Calculated properties

Cs₄AsH (space group #15) by r²SCAN => electronic permittivity by r2SCAN 6.19
rhombohedral Cr₂S₃ (space group #148) by r²SCAN (remark: the magnetic order is undecided) => largest atomic moment 2.65 μB, magnetisation 0.00 T, lead of parallel spins over the best other order -19 meV per magnetic atom [experiment: ordered moment = 1.82 μB (β, for Cr, 4.2 K, Cr III site)]
LaN₂ (space group #15) by r2SCAN+rVV10 => shear modulus 47 GPa, Young's modulus 124 GPa
ZnBe₃Te₄ (space group #121) by r2SCAN+rVV10 => bulk modulus 59 GPa